We ran HSE06 hybrid DFT on a (0 0 1)-oriented surface of InSbS$_4$ in P2/m (outermost layer 2 S, subsurface InSb, from the bulk band edges) and found that its valence band maximum below the vacuum level is 6.93 eV.
When a B–B defect pair (B$_\text{Si}$–B$_\text{Si}$) in β-silicon nitride in P6$_3$/m is calculated with HSE06 hybrid DFT (remark: the host may rearrange around B_Si–B_Si(0)), the pairing energy (neutral pair from neutral constituents, isolated defects minus complex) is 1.16 eV.
We ran r2SCAN meta-GGA on a random alloy of BP0.476As0.524O4 in I-4 and found that its alloy formation energy relative to the end members is 2.9 meV atom⁻¹, its mixing enthalpy interaction parameter is 0.069 eV per shared site, its D$_{calc}$ is 3.25 g cm⁻³ and its relative volume deviation from Vegard's law is 0.0 %.
When Fe on Al's site in wurtzite AlN in P63mc (in the growth that favours it most) is calculated with r2SCAN with HSE06 band edges, the formation energy in the +3 charge state with the Fermi level at the valence band maximum is 0.15 eV, the formation energy in the +2 charge state with the Fermi level at the valence band maximum is 0.10 eV, the formation energy in the +1 charge state with the Fermi level at the valence band maximum is 0.45 eV, the formation energy in the 0 charge state with the Fermi level at the valence band maximum is 1.44 eV, the formation energy in the -1 charge state with the Fermi level at the valence band maximum is 5.18 eV and the formation energy in the -2 charge state with the Fermi level at the valence band maximum is 10.81 eV.
We ran RPA+ on r2SCAN's orbitals on Ca migration by the interstitial mechanism in BN (zinc-blende, charge +2) (remark: In r2SCAN a form with the displaced host atom further from the guest, or the host further rearranged, lies up to 0.3 eV below the lowest compact form; this method missed its lab check) and found that its energy barrier for migration in three dimensions is 2.07 eV.
When a (1 0 1)-oriented surface of MnYGe in Pnma (outermost layer YGe, subsurface Y) is calculated with r2SCAN meta-GGA, the outward displacement of the outermost Y atoms relative to the slab centre is -0.10 Å and the outward displacement of the outermost Ge atoms relative to the slab centre is -0.15 Å.
We ran r2SCAN with HSE06 band edges on a Ba vacancy defect (Vac$_\text{Ba}$) in Sr$_2$BaO$_3$ in P-3m1 (remark: further charges may be stable) and found that its unpaired-spin count for q = 0 is 0.00, its unpaired-spin count for q = -1 is 1 and its unpaired-spin count for q = -2 is 0.00.
When a neutral As vacancy in MgZnSi2As4 in I-4 (As-rich) is calculated with r2SCAN meta-GGA, the E$_{form}$ is 2.78 eV.
When a F–Sc defect pair (F$_\text{i}$–Sc$_\text{Ga}$) in wurtzite gallium nitride in P6$_3$mc is calculated with HSE06 hybrid DFT (remark: Sc_Ga–F_i(+1) can rearrange into a lower defect; Sc_Ga–F_i can rearrange into a lower defect; the host may rearrange around Sc_Ga–F_i(+1)), the (+/-) transition level above the valence band is 0.59 eV and the (+/-) transition level below the conduction band is 2.61 eV.
When a (0 1 0)-oriented surface of C$_{12}$H$_8$N$_4$S$_4$Zn in C2/c (outermost layer 2 S (out of C$_2$H$_2$S$_2$), subsurface 2 C (out of C$_2$H$_2$), 2 N (out of ZnN$_2$), 2 S, Zn (out of ZnN$_2$), 2 H, 2 H (out of C$_2$H$_2$), 2 C, 2 C, 2 N, 2 C, C$_2$H$_2$ (out of C$_2$H$_2$S$_2$) and 2 H, from the bulk band edges) is calculated with HSE06 hybrid DFT, the valence band maximum below the vacuum level is 7.55 eV.
When a (1 1 0)-oriented surface of AlMoFe$_2$ in Fm-3m (outermost layer AlMoFe2, subsurface AlMoFe2) is calculated with r2SCAN meta-GGA, the surface energy σ is 2.27 J m⁻².
When a substitutional P impurity at the Si site (P$_\text{Si}$) in wurtz-stannite CdAg$_2$SiS$_4$ (at the defect's most favorable μ limit) is calculated with r2SCAN with HSE06 band edges (remark: further charges may be stable), the formation energy in the +1 charge state with the Fermi level at the valence band maximum is -0.43 eV and the formation energy in the -1 charge state with the Fermi level at the valence band maximum is 3.11 eV.
We ran HSE06 hybrid DFT on a (2 1 1)-oriented surface of Mg$_4$P$_6$ON$_{12}$ in I-43m (outermost layer half a layer of N, subsurface N, from the bulk band edges) and found that its valence band maximum below the vacuum level is 7.17 eV.
When a substitutional Mg impurity at the Al site (Mg$_\text{Al}$) in AlScCO in P6$_3$mc (at the defect's most favorable μ limit) is calculated with r2SCAN with HSE06 band edges (remark: further charges may be stable), the defect formation enthalpy with the Fermi energy at midgap is 1.22 eV.
When Mg migration by the vacancy mechanism in karrooite (MgTi2O5) in Cmcm (charge: 2, path: the easiest that leads in all three directions) is calculated with r2SCAN on a learned potential's paths, the 3D migration barrier is 3.94 eV.
When a neutral Ge vacancy defect (Vac$_\text{Ge}$) in MgBaGe in P4/nmm (Ge-rich conditions) is calculated with r2SCAN meta-GGA, the E$_{form}$ is 2.77 eV.
We ran r2SCAN+U on a learned potential's paths on Vac$_\text{Ni}$ migration in wolframite nickel tungstate (ion charge: 2, path: the easiest that leads in all three directions) and found that its 3D migration barrier is 2.66 eV.
We ran r2SCAN meta-GGA on a (1 0 -2)-oriented surface of ZrCaGeO$_5$ in P-1 (outermost layer O, subsurface O and O) and found that its surface energy σ is 1.20 J m⁻².
When a (01-18)-oriented surface of CuPt-ordered Ga$_{0.5}$Al$_{0.5}$As in R3m (outermost layer GaAlAs$_2$, subsurface GaAlAs$_2$, from the bulk band edges) is calculated with HSE06 hybrid DFT, the electron affinity (EA) is 3.78 eV.
When the Be self-interstitial (Be$_\text{i}$) in Be$_2$ZnSe$_3$ in Cc is calculated with r2SCAN with HSE06 band edges (remark: further charges may be stable), the unpaired-spin count for q = +2 is 0.00, the unpaired-spin count for q = +1 is 1, the unpaired-spin count for q = -1 is 1 and the unpaired-spin count for q = -2 is 0.00.
When O on the Bi site (O$_\text{Bi}$) in BiY$_3$O$_3$ in C2/m is calculated with HSE06 hybrid DFT, the (+/0) donor level above the valence band is 0.22 eV, the (+/0) donor level below the conduction band is 0.49 eV, the (0/-) acceptor level above the valence band is 0.48 eV and the (0/-) acceptor level below the conduction band is 0.23 eV.
When a neutral Al vacancy defect (Vac$_\text{Al}$) in AlNi$_{20}$B$_{14}$ in Fm-3m (Al-rich conditions) is calculated with r2SCAN meta-GGA, the E$_f$ (unrelaxed) is 2.82 eV and the change in net magnetic moment is 0.0 μ_B.
When V on Sn's site in MgSnO3 in R3c (in the growth that favours it most) is calculated with r2SCAN with HSE06 band edges, the formation energy in the +1 charge state with the Fermi level at the valence band maximum is -2.14 eV, the formation energy in the 0 charge state with the Fermi level at the valence band maximum is 0.74 eV and the formation energy in the -1 charge state with the Fermi level at the valence band maximum is 4.45 eV.
We ran r2SCAN+rVV10 with HSE06 band edges on a Dy vacancy defect (Vac$_\text{Dy}$) in DyRbS$_2$ in R-3m (at the defect's most favorable μ limit) (remark: further charges may be stable) and found that its formation energy in the +3 charge state with the Fermi level at the valence band maximum is 1.79 eV, its formation energy in the +2 charge state with the Fermi level at the valence band maximum is 2.22 eV, its formation energy in the +1 charge state with the Fermi level at the valence band maximum is 2.58 eV, its formation energy in the 0 charge state with the Fermi level at the valence band maximum is 4.02 eV, its formation energy in the -1 charge state with the Fermi level at the valence band maximum is 4.94 eV and its formation energy in the -2 charge state with the Fermi level at the valence band maximum is 6.00 eV.